* transition state for the gas-phase ligand-exchange reaction GeCl4 + Al(CH3)3 → GeCl3CH3 + Al(CH3)2Cl, on the S = 0 spin surface: ωB97X-D3(BJ) magnitude of ν_imag 160 cm-1, total Hirshfeld charge of the reactant 1 fragment 0.07 e
* SiCl adlayer on the Si-terminated MoSi2(112) surface (tetragonal phase), slab cell with a surface area of 1.24 nm²: rev-vdW-DF2 (remark: the surface itself rearranges; may be far too high, as forms that rebuild the surface were set aside) work function at an adsorbate density of 4.8 nm⁻² 5.35 eV, average Bader charge per adsorbate at a coverage of 4.8 nm⁻² -0.05 e, work function at an adsorbate density of 6.5 nm⁻² 5.48 eV, average Bader charge per adsorbate at a coverage of 6.5 nm⁻² -0.07 e
* α-cristobalite SiO2(101) with single silanols (one OH per surface Si) at 4.9 per nm², reaction O-HfBr3* + H2O → O-HfBr2(OH)* + HBr (co-reactant's ligand exchange; following O-H* + HfBr4 → O-HfBr3* + HBr; the grafted Hf is bonded to one O and one OH of the surface), in-plane supercell area 1.63 nm²: transition-state theory on ωB97M-V//r2SCAN+rVV10 (remark: r2SCAN+rVV10 missed its lab check on barriers; the products lie above the transition state) lg(k/s⁻¹), adsorbed state → TS, at 400 °C 7.1
* AlPdLu (space group #189): RPBE (remark: not checked against measurements; the phonons aren't converged; the lattice has imaginary phonons at 295 K in one or more functionals) ρ₀λ product along a (constant mean free path approximation) 19.2 ×10⁻¹⁶ Ω m², resistivity–mean free path product for transport along c, constant-λ approximation 7.92 ×10⁻¹⁶ Ω m², (ρ₀λ)_avg, average over transport directions, constant mean free path 13.0 ×10⁻¹⁶ Ω m²
* an isolated pair of neutral Li and Ga atoms, lowest electronic state found, relative to the separate atoms: scalar-relativistic CCSD(T) (remark: not checked against measurements) energy relative to the separated atoms at R = 0.7 Å 75.96 eV, energy relative to the separated atoms at R = 0.8 Å 46.76 eV, energy relative to the separated atoms at R = 0.9 Å 29.98 eV, energy relative to the separated atoms at R = 1 Å 20.00 eV, energy relative to the separated atoms at R = 1.1 Å 13.77 eV, energy relative to the separated atoms at R = 1.2 Å 9.670 eV
* Re(0001) with a terrace F coverage of 1.0 nm⁻², etch step *ReF4 + *F → ReF5(g) (the Re is an adatom, and takes F from the terrace), 1.05 nm² slab cell: r2SCAN+rVV10 zero-point energy correction to the barrier height -0.01 eV
* aqueous cleavage of the Si-C bond of SiF-CH2 at a corner of the cage Si4(CH2)6, whose other corners bear H (a cluster model of SiC) by HF, with 3 extra explicit water molecules and 1 M etchant, via an associative route: PBE0-D3(BJ)/SMD//B3LYP-D4 (remark: this method missed its lab check) ΔG(separated reactants → reactant complex) at 25 °C 27.4 kJ mol⁻¹, relative Gibbs energy of the intermediate adduct (25 °C, separated reactants taken as zero) 132.6 kJ mol⁻¹, relative Gibbs energy of TS2 at 25 °C (Si-C cleavage and 2 H transfers, separated reactants = 0) 174.4 kJ mol⁻¹, Gibbs energy ΔG of the post-reactive complex relative to the reactants at infinite separation (25 °C) -49.5 kJ mol⁻¹
* BAs (space group #216), 90° Shockley partials, Burgers vector 1/6⟨112⟩, line along ⟨110⟩, glide plane (111), core structure: glide set, with the single-period reconstruction, dipole array with cores 16 Å apart: HSE06 on r2SCAN geometries (remark: this method missed its lab check; the cell has little or no gap, so it may not be converged; bands overlap or are partly filled) highest occupied electronic state of the two cores, referenced to the bulk valence band edge (bulk Eg = 1.84 eV) 0.03 eV, lowest empty electronic level of the two cores, referenced to the bulk Ev (Eg,bulk = 1.84 eV) 0.10 eV
* wurtzite AlN doped with 8.33% B on the cation sites, zero stress, single Al44B4N48 SQS, monodomain state: r2SCAN+rVV10 (remark: not checked against measurements) elastic constant C11 424 GPa, elastic constant C12 144 GPa, elastic constant C13 113 GPa, elastic constant C33 396 GPa, elastic constant C44 128 GPa
* β-phase Si3N4(0001) with mixed surface termination, 6.0 NH2 plus 6.0 NH per nm², etch step (*N)Si(OH)3 + HCOOH(g) → *NH + Si(OCHO)(OH)3(g) (HCOOH breaking the last Si-N back bond; once the site has reacted with 2 H2O), 1.50 nm² slab cell: ωB97M-V//r2SCAN+rVV10 with a CCSD(T) cluster correction (remark: not checked against measurements) reactant adsorption energy before reaction (negative means binding) -0.81 eV, reaction energy from the separated reactants to the separated products 0.02 eV, reaction energy to the adsorbed products, referenced to the separated reactants, excluding desorption -1.14 eV, energy of the desorbed gaseous product relative to its adsorbed state 1.16 eV
* cubic Y2O3, Mo_i: G₀W₀@r2SCAN + r2SCAN relaxation energies (remark: a lower state may be missing; less sure for a partly filled d or f shell; the host's gap may be too narrow; not converged with the cell's size; not checked against measurements) (+1/0) defect level above the top of the valence band 4.42 eV
* amorphous GeO2 network, reaction Ge-O + H2O → Ge-OH + H-O of one molecule with one Ge-O bond, for one representative 1.75 Å Ge–O bond, attacked Ge coordinated by 4 O, leaving O by 2 Ge, Ge–O–Ge angle 122°: PBE0-D3(BJ) on r2SCAN+rVV10 geometries (remark: the same calculation in r2SCAN+rVV10 missed its lab check on reaction energies; a learned potential made the glass; the attacked bond doesn't fully break) E(product) − E(empty glass) − E(free molecule) 0.35 eV
* AlF/CoAl(110) with mixed Al/Co termination: RPBE//rev-vdW-DF2 (remark: the same calculation in rev-vdW-DF2 missed its lab check on binding energies) harmonic free energy of adsorption at 10 Pa and 200 °C -1.37 eV, harmonic free energy of adsorption at 10 Pa and 300 °C -1.14 eV, harmonic free energy of adsorption at 10 Pa and 400 °C -0.91 eV
* amorphous Al2O3 surface at a coverage of 7.2 F atoms per nm², C atom (bonded to 2 O and C) of intact adsorbed acetic acid, adsorbate coverage of 0.90 per nm²: r2SCAN ΔSCF on r2SCAN+rVV10 geometries (remark: not checked against measurements; one small patch, and a learned potential made the glass; the surface is metastable, as it has a lower form; less sure, as electrons probably drifted into a level that the hole pulls down) BE(C 1s) − BE(C 1s, C bonded to 2 O and C in AcOH gas) 1.44 eV, final-state contribution to the C 1s core-level shift relative to C bonded to 2 O and C in gas-phase AcOH -1.35 eV
* In3La (space group #221), r2SCAN-relaxed structure: LAK ballistic conductance per unit area across the (001) plane 0.602 ×10¹⁵ S/m², ballistic conductance per unit area across the (110) plane 0.606 ×10¹⁵ S/m², ballistic conductance per unit area across the (111) plane 0.592 ×10¹⁵ S/m²
* Co (space group Fm-3m), N migration by the interstitial mechanism, ferromagnetic, under 1 bar each of NH3 and H2, as if the solution stayed dilute and no compound formed: PBEsol + harmonic transition-state theory on rescaled RPBE geometries and vibrations (remark: the same calculation in RPBE missed its lab check on diffusivities) log10 permeability in atoms/(m·s) at 100 °C -7.3, log10 permeability in atoms/(m·s) at 400 °C 6.7